Compound	Case	Functional	Remark	net Mo growth per cycle at 200 °C [atoms/nm²]	net Mo growth per cycle at 300 °C [atoms/nm²]
thermal ALD of Mo on Mo(321) using bis(ethylbenzene)molybdenum followed by HCOOH	doses: 10 Pa for 2 s then 100 Pa for 10 s, with 5 s purges, PhEt: ethylbenzene	a mean-field microkinetic model on rev-vdW-DF2 (worse than guessing on published processes)	this model missed its lab check; every site acts as a step edge in the model; the precursor already loosens a ligand as it lands; the model has no sink for the precursor's carbon, so any that stays limits growth; saturation is unsure, as dense layers rebuild the surface; no growth of Mo, with solid C favoured; that may be false, as this functional puts deposition too far uphill	0.00	0.00